{"formula": "Co6 Ge5 Si1 Ti1", "sg": "P6mm, no. 183", "case": "+1.5% uniaxial strain along [0001]", "xc": "DFT-LDA", "net spin moment [μB/atom]": 0.00}
{"formula": "Ba1 O9 Ru3 Sr2", "sg": "P4/mmm, no. 123", "xc": "MACE-MPA-0 (machine-learned potential)", "second-order elastic constant C44 [GPa]": 66.16, "Poisson's ratio (Hill)": 0.343, "longitudinal sound speed in the polycrystalline material [km/s]": 6.123, "transverse elastic wave velocity in the polycrystal [km/s]": 2.997, "θD^el [K]": 427.6}
{"formula": "Co7 Ge6 Hf4", "sg": "Im3̄m, no. 229", "xc": "DFT (PBE)", "mean atomic volume [Å³/atom]": 14.2}
{"formula": "In2 O3", "sg": "P4̄m2, no. 115", "xc": "r2SCAN meta-GGA", "formation energy [eV atom⁻¹]": -1.46, "observed": "In2 O3 (Ia-3): formation enthalpy -930.9 kJ/mol (298 K)"}
{"formula": "Bi2 Ga1 In1", "sg": "R3m, no. 160", "case": "+1.6% biaxial strain in the (0001) plane, other dimensions held", "xc": "DFT-LDA", "remark": "doubtful", "E_strain [meV/atom]": 4.882}
{"formula": "S1 Se1 W1", "case": "freestanding sheet, -1.2% biaxial strain in its plane", "xc": "GFN1-xTB (tight binding)", "minimum optical phonon frequency ω_min at the Γ point (imaginary modes negative) [cm-1]": 214.9}
{"formula": "Al5 As6 Ga1", "sg": "Pmm2, no. 25", "xc": "DFT (PBEsol)", "remark": "without LO-TO splitting", "highest Γ-point phonon frequency [cm-1]": 378}
{"formula": "Mg2 O10 Sn3 Ti1", "sg": "Cm, no. 8", "case": "+2.25% biaxial strain in the (001) plane", "xc": "DFT-LDA", "me* [m_0]": 0.44}
{"formula": "As2 Ca1 Pd2", "sg": "I4/mmm, no. 139", "case": "+3% biaxial strain in the (001) plane, other dimensions held", "xc": "DFT (PBEsol)", "remark": "without LO-TO splitting", "highest Γ-point phonon frequency [cm-1]": 206}
{"formula": "Cs2Ni2Cl3I3", "sg": "Cm", "case": "-1% uniaxial strain along [001]", "xc": "DFT (PBE)", "maximum first-shell bond length around iodine [Å]": 2.773, "average lateral strain [%]": 0.287}
{"formula": "C1 Pb2 Si1", "sg": "P6̄m2, no. 187", "xc": "DFT-LDA", "mean atomic volume [Å³/atom]": 24.9}
{"formula": "Mg2 O7 Zn5", "sg": "Cm, no. 8", "case": "+2.4% biaxial strain in the (001) plane, other dimensions held", "xc": "DFT (PBEsol)", "mean distance to the closest neighbouring atom [Å]": 1.998, "minimum first-shell coordination distance d_min of O [Å]": 1.992, "maximum first-shell bond length around oxygen [Å]": 2.016}
{"formula": "Cl1 N1 Sr2", "sg": "R3̄m, no. 166", "case": "-1.5% biaxial strain in the (0001) plane", "xc": "LAK", "E_strain [meV/atom]": 4.460, "mean in-plane stress (negative in compression) [GPa]": -1.868}
{"formula": "L10 NiFe", "case": "+1.6% uniaxial strain along [001], other dimensions held", "xc": "DFT (PBEsol)", "remark": "doubtful", "E_strain [meV/atom]": 2.589}
{"formula": "TiSiO4", "sg": "Cmmm", "case": "+1.6% biaxial strain in the (010) plane, other dimensions held", "xc": "DFT (PBE)", "E_strain [meV/atom]": 9.974, "mean in-plane stress (negative in compression) [GPa]": 10.80}
{"formula": "Se5 Te3 Ti2 Zr2", "case": "freestanding sheet", "xc": "DFT (PBE)", "E_vac − EF [eV]": 5.05}
{"formula": "F2 Sn1", "sg": "P4₁2₁2, no. 92", "case": "+0.8% uniaxial strain along [100]", "xc": "WC", "remark": "doubtful: it includes the strain energy of another functional's geometry", "E_strain [meV/atom]": 0.724}
{"formula": "Lu1 O8 Sc1 Ta2", "sg": "P2, no. 3", "case": "-1.5% uniaxial strain along [001]", "xc": "DFT (PBE)", "lattice parameter a [Å]": 4.969, "lattice constant b [Å]": 5.809, "lattice constant c [Å]": 5.137, "density [g/cm^3]": 7.954, "mean distance to the closest neighbouring atom [Å]": 1.974, "minimum first-shell coordination distance d_min of O [Å]": 1.902}
{"formula": "As1 Nb1", "sg": "P6₃/mmc, no. 194", "xc": "DFT (PBEsol)", "density of electronic states g(E) within roughly 0.2 eV on either side of the Fermi level [states/eV per atom]": 0.382, "Fermi-surface average of vF [10⁵ m/s]": 2.980, "arithmetic mean of the Voigt and Reuss shear moduli [GPa]": 99.55, "modulus of elasticity (Hill average) [GPa]": 250.6, "second-order elastic constant C11 [GPa]": 223.5, "second-order elastic constant C12 [GPa]": 114.6}
{"formula": "WMoO6", "sg": "P21/m", "case": "+2.25% biaxial strain in the (001) plane, other dimensions held", "xc": "rev-vdW-DF2", "me* [m_0]": 0.72}
{"formula": "W", "sg": "Im-3m", "xc": "DFT (PBE)", "second-order elastic constant C44 [GPa]": 146.3, "Poisson's ratio (Hill)": 0.287, "longitudinal sound speed in the polycrystalline material [km/s]": 5.169, "transverse elastic wave velocity in the polycrystal [km/s]": 2.822, "θD^el [K]": 371.8, "observed": "C44 151 GPa (bcc, single crystal, 298 K), Poisson's ratio 0.28 (wire), longitudinal speed of sound 5410 m/s, or 5.41 km/s (polycrystal, drawn), transverse speed of sound 2887 m/s (293 K, annealed), Debye temperature 384 K (from elastic constants)"}
{"formula": "S", "sg": "P3₁21, no. 152", "case": "+0.75% biaxial strain in the (0001) plane", "xc": "PBE+D3", "E_strain [meV/atom]": 0.147, "mean in-plane stress (negative in compression) [GPa]": 0.089}
{"formula": "Heusler Ru₂TiSn", "xc": "r2SCAN meta-GGA", "Poisson's ratio (Hill)": 0.276, "longitudinal sound speed in the polycrystalline material [km/s]": 6.234, "transverse elastic wave velocity in the polycrystal [km/s]": 3.467, "θD^el [K]": 463.1}
{"formula": "Mn2Fe2N", "sg": "Cmmm", "xc": "DFT (PBEsol)", "maximum first-shell bond length around manganese [Å]": 1.941}